DFT results

A Pt substitutional adjacent to a F interstitial defect in diamond cubic silicon in Fd3̄m, No. 227 (charge 0, spin 1/2, about Cs symmetry, nucleus: Si with 4 Si at 2.34 to 2.37 Å, 4.02 Å from the atom with the most spin, mean of 2 alike) was studied in DD-PBE0 on HSE06 geometries (remark: sensitive to the k-mesh), where its net spin on the atom (in its Voronoi cell) equals 0.022 electrons.